DFT-r2SCAN run on SrIrGa2 (space group R-3m) finished: interband imaginary permittivity ε″ at 0.5 eV = 7.4, interband imaginary permittivity ε″ at 0.75 eV = 20, interband imaginary permittivity ε″ at 1 eV = 20, interband imaginary permittivity ε″ at 1.25 eV = 32, interband imaginary permittivity ε″ at 1.5 eV = 24, interband imaginary permittivity ε″ at 2 eV = 11
DFT-r2SCAN run on MnAu7 (space group I4/mmm) finished: interband imaginary permittivity ε″ at 3 eV = 9.2, interband imaginary permittivity ε″ at 5 eV = 5.2
r2SCAN+rVV10 run on Sr2AgAs2 (strontium silver arsenide) (space group C2/m) finished: interband imaginary permittivity ε″ at 3 eV = 12, interband imaginary permittivity ε″ at 5 eV = 7.8
DFT-r2SCAN run on NiTeSe2 (space group R-3m) finished: interband imaginary permittivity ε″ at 3 eV = 10, interband imaginary permittivity ε″ at 5 eV = 3.8